[LAK ΔSCF on r2SCAN geometries] amorphous ternary oxide containing indium and gallium in a mole ratio of 3 to 1, metal with a share of the trapped electrons at an O vacancy (charge 0) (remark: not checked against measurements; a learned potential made the glass; most sites may ionize in a larger cell; some sites aren't minima in HSE06; some sites include a lasting rearrangement of the glass): mean shift in In 3d core-electron binding energy (ΔCEBE) across 36 sites where the atom is indium, measured from that element's average in the defect-free film = -0.35 eV, lowest In 3d binding energy shift among 36 In sites with respect to the In average in the defect-free film = -0.72 eV, highest indium 3d binding-energy shift among the 36 sites occupied by indium, with that element's mean in the defect-free film taken as zero = 0.17 eV, 1-standard-deviation spread of the In 3d XPS chemical shift over the 36 sites at which that atom is indium = 0.20 eV, mean In 3d core-level binding-energy shift over the 5 sites bonded to 3 O (relative to the In mean in the defect-free film) = -0.30 eV, mean In 3d core-level binding-energy shift over the 17 sites bonded to 4 O (relative to the In mean in the defect-free film) = -0.38 eV
[HSE06 ΔSCF] amorphous In3GaZn2O8 capped with amorphous Al2O3, In atom (bonded to 5 O at 2.05 to 2.36 Å; 3.3 Å from the defect's centre; 0.4 Å into the amorphous In3GaZn2O8 from the interface) at C on O's site with added H (charge +7; 0.6 Å into the amorphous In3GaZn2O8 from the interface) in a stack (remark: atoms' shifts narrowly missed their lab check; one small model of the interface; includes a wider rearrangement of the stack; an unsure alignment; atoms move off their sites): core-level shift (CLS) of In 3d from its mean binding energy inside the pristine (defect-free) amorphous In3GaZn2O8 = 1.63 eV
[r2SCAN ΔSCF] amorphous 1:2:1 indium-gallium-zinc oxide, In atom (neighbours O at 2.14, 2.15, 2.19 and 2.25 Å; H at 1.76 Å; nearest metal Ga at 3.22 Å; 1.76 Å from the defect) at an O vacancy holding one H (charge -1; as H on metal; the missing O was bonded to 1 In, 1 Ga and 1 Zn; nearest metals Zn at 1.7 Å, Ga at 1.9 Å, In at 2.6 Å, Ga at 3.0 Å and Ga at 3.4 Å) (remark: not checked against measurements; a learned potential made the glass; it may ionize in a larger cell; metals trap two of the electrons, and in HSE06 such forms are almost never as stable as charge +1; without the cell's charged background, about 0.2 eV higher per unit of positive charge): In 3d core-level binding energy shift relative to the In average in the defect-free film = -0.13 eV
[PBEsol ΔSCF on HSE06 geometries] amorphous In2O3 capped with amorphous HfO2, In atom (bonded to 4 O at 2.02 to 2.08 Å; 2.1 Å from the defect's centre; 3.7 Å into the amorphous In2O3 from the interface) at an O vacancy with added 2 H (charge +4; 5.2 Å into the amorphous In2O3 from the interface) in a stack (remark: atoms' shifts narrowly missed their lab check; one small model of the interface; includes a wider rearrangement of the stack; an unsure alignment; the passivant doesn't stay bonded at the defect): core-level shift (CLS) of In 3d from its mean binding energy inside the pristine (defect-free) amorphous In2O3 = 0.28 eV, initial-state contribution to the In 3d core-level shift relative to the mean line position inside defect-free amorphous In2O3 = 0.28 eV, final-state relaxation component of the indium 3d photoemission shift from the average line inside the amorphous In2O3 before the defect is introduced = 0.00 eV
[r2SCAN ΔSCF] amorphous ternary oxide containing indium and zinc in a mole ratio of 2 to 1, In atom (with a share of the trapped electrons; neighbours O at 2.10, 2.10 and 2.34 Å; H at 2.39 Å; nearest metal In at 2.78 Å; 1.41 Å from the defect) at an O vacancy holding one H (charge -1; as H on metal; the missing O was bonded to 2 In and 1 Zn; nearest metals In at 1.4 Å, In at 2.0 Å, Zn at 3.1 Å, Zn at 3.2 Å and In at 3.7 Å) (remark: not checked against measurements; a learned potential made the glass; metals trap two of the electrons, and in HSE06 such forms are almost never as stable as charge +1; includes a lasting rearrangement of the glass; without the cell's charged background, about 0.2 eV higher per unit of positive charge): In 3d core-level binding energy shift relative to the In average in the defect-free film = 0.12 eV
[r2SCAN ΔSCF] amorphous 10:1:1 indium-gallium-zinc oxide, random atom, defect-free (remark: not checked against measurements; a learned potential made the glass): ΔEB(In 3d) relative to the In average in the defect-free film (mean of 14 sites) = 0.05 eV, In 3d binding energy minus its mean over In atoms in the defect-free film, lowest of 14 sites = -0.27 eV, In 3d chemical shift with respect to the average In 3d binding energy in the defect-free film, highest of 14 sites = 0.32 eV, 1σ spread of the In 3d core-level binding-energy shift over 14 sites = 0.17 eV, mean In 3d core-level binding-energy shift over the 6 sites bonded to 5 O (relative to the In mean in the defect-free film) = 0.11 eV, mean In 3d core-level binding-energy shift over the 8 sites bonded to 6 O (relative to the In mean in the defect-free film) = 0.01 eV
[LAK ΔSCF on r2SCAN geometries] amorphous In-Zn oxide (In:Zn = 1:3), In atom (with a share of the trapped electrons; neighbours O at 2.19, 2.24, 2.24 and 2.34 Å; nearest metal Zn at 2.78 Å; 2.46 Å from the defect) at interstitial H (charge -1; as a hydroxyl; nearest metals In at 2.5 Å, Zn at 2.5 Å, Zn at 2.6 Å, Zn at 2.6 Å and Zn at 2.7 Å) (remark: not checked against measurements; a learned potential made the glass; it may ionize in a larger cell; metals trap two of the electrons, and in HSE06 such forms are almost never as stable as charge +1; includes a lasting rearrangement of the glass; without the cell's charged background, about 0.2 eV higher per unit of positive charge): In 3d core-level binding energy shift relative to the In average in the defect-free film = -0.91 eV
[LAK ΔSCF on r2SCAN geometries] amorphous 5:1:6 indium-gallium-zinc oxide, In atom (with a share of the trapped electrons; neighbours O at 2.11, 2.12 and 2.20 Å; nearest metal Zn at 3.06 Å; 1.71 Å from the defect) at an O vacancy with one H 2.7 Å away (charge -1; as H on metal; the missing O was bonded to 2 In and 2 Zn; the metals nearest to the vacant site are In at 1.7 Å, Zn at 1.9 Å, In at 2.0 Å, Zn at 2.7 Å and Ga at 3.6 Å) (remark: not checked against measurements; a learned potential made the glass; it may ionize in a larger cell; metals trap two of the electrons, and in HSE06 such forms are almost never as stable as charge +1; without the cell's charged background, about 0.2 eV higher per unit of positive charge): In 3d core-level binding energy shift relative to the In average in the defect-free film = -0.75 eV
[r2SCAN ΔSCF] amorphous In-Ga-Zn oxide (In:Ga:Zn = 2:1:1), In atom (neighbours O at 2.06, 2.09, 2.14, 2.16 and 2.40 Å; nearest metal Zn at 3.26 Å; 3.02 Å from the defect) at interstitial H (charge +1; as a hydroxyl; nearest metals Zn at 2.6 Å, In at 2.7 Å, In at 3.0 Å, In at 3.0 Å and In at 3.0 Å) (remark: not checked against measurements; a learned potential made the glass; includes a lasting rearrangement of the glass; without the cell's charged background, about 0.2 eV higher per unit of positive charge): In 3d core-level binding energy shift relative to the In average in the defect-free film = 0.07 eV
[HSE06 ΔSCF] amorphous SiO2 on amorphous InGaZnO4 (model 2), In atom (bonded to 5 O at 2.04 to 2.44 Å and 1 F at 2.30 Å; bonded to the added F; 1.3 Å into the amorphous InGaZnO4 from the interface) at an O vacancy with added F (charge +1; 0.5 Å into the amorphous SiO2 from the interface) in a stack (remark: atoms' shifts narrowly missed their lab check; one small model of the interface; includes a wider rearrangement of the stack): core-level shift (CLS) of In 3d from its mean binding energy inside the pristine (defect-free) amorphous InGaZnO4 = 0.96 eV
[r2SCAN ΔSCF] amorphous 2:1:3 indium-gallium-zinc oxide, In atom (neighbours O at 2.08, 2.21, 2.24 and 2.27 Å; H at 1.79 Å; nearest metal In at 3.31 Å; 1.79 Å from the defect) at an O vacancy holding one H (charge +1; as H on metal; the missing O was bonded to 3 In and 1 Zn; nearest metals In at 2.0 Å, Zn at 2.3 Å, In at 2.4 Å, In at 2.5 Å and Zn at 2.8 Å) (remark: not checked against measurements; a learned potential made the glass; without the cell's charged background, about 0.2 eV higher per unit of positive charge): In 3d core-level binding energy shift relative to the In average in the defect-free film = 0.38 eV
[r2SCAN ΔSCF] monoclinic HfO2 [P21/c], In on Hf's site next to S on O's site, charge +1, on the O site with 3 Hf at 2.04 to 2.14 Å, atom: In with 6 O at 2.05 to 2.47 Å and 1 S at 2.42 Å, part of the defect (remark: such values missed their lab check, which had only other elements): ΔEB(In 3d) relative to In_Hf (q = -1) = 0.77 eV, initial-state component of the In 3d XPS chemical shift, referenced to indium substituting for hafnium in the -1 charge state = 0.98 eV, final-state relaxation contribution to the In 3d BE shift (reference: In on the Hf sublattice at charge -1) = -0.21 eV
[HSE06 ΔSCF on r2SCAN geometries] amorphous ternary oxide containing indium and zinc in a mole ratio of 5 to 1, In atom (neighbours O at 2.11, 2.14, 2.15, 2.23, 2.30 and 2.40 Å; nearest metal In at 3.21 Å), defect-free, quenched sample 5 (remark: not checked against measurements; a learned potential made the glass): In 3d core-level binding energy shift relative to the In average in the defect-free film = -0.04 eV
[r2SCAN ΔSCF] amorphous 1:3:2 indium-gallium-zinc oxide, In atom (with a share of the trapped electrons; neighbours O at 2.06, 2.24 and 2.30 Å; nearest metal In at 2.91 Å; 1.34 Å from the defect) at an O vacancy (charge 0; the missing O was bonded to 2 In and 1 Ga; nearest metals In at 1.3 Å, In at 1.8 Å, Ga at 2.9 Å, Zn at 3.3 Å and Zn at 3.5 Å) (remark: not checked against measurements; a learned potential made the glass): In 3d core-level binding energy shift relative to the In average in the defect-free film = -0.22 eV
[r2SCAN ΔSCF] In2O3 in the amorphous phase, metal with a share of the trapped electrons at an O vacancy holding one H (charge -1; with two electrons trapped on metals) (remark: not checked against measurements; a learned potential made the glass; without the cell's charged background, about 0.2 eV higher per unit of positive charge; most sites may ionize in a larger cell; some sites aren't minima in HSE06; some sites include a lasting rearrangement of the glass; most sites are probably less stable than at charge +1): mean shift in In 3d core-electron binding energy (ΔCEBE) across 17 sites where the atom is indium, measured from that element's average in the defect-free film = -0.31 eV, lowest In 3d binding energy shift among 17 In sites with respect to the In average in the defect-free film = -0.73 eV, highest indium 3d binding-energy shift among the 17 sites occupied by indium, with that element's mean in the defect-free film taken as zero = 0.10 eV, mean In 3d core-level binding-energy shift over the 3 sites bonded to 3 O (relative to the In mean in the defect-free film) = -0.39 eV, mean In 3d core-level binding-energy shift over the 8 sites bonded to 4 O (relative to the In mean in the defect-free film) = -0.36 eV, mean In 3d core-level binding-energy shift over the 5 sites bonded to 5 O (relative to the In mean in the defect-free film) = -0.22 eV
[LAK ΔSCF on r2SCAN geometries] amorphous ternary oxide containing indium and gallium in a mole ratio of 2 to 1, In atom (with a share of the trapped electrons; neighbours O at 2.13, 2.16, 2.23, 2.31 and 2.45 Å; nearest metal Ga at 2.72 Å; 1.86 Å from the defect) at an O vacancy (charge 0; the missing O was bonded to 2 In and 1 Ga; nearest metals Ga at 1.7 Å, In at 1.9 Å, In at 2.4 Å, In at 3.0 Å and Ga at 3.1 Å) (remark: not checked against measurements; a learned potential made the glass): In 3d core-level binding energy shift relative to the In average in the defect-free film = -0.30 eV